Computed values

Formula  Symmetry  Theory  DOS within ~0.4 eV of E_F [states/eV per atom]
NiSi3V12  Pmmm, #47  HISS  0.675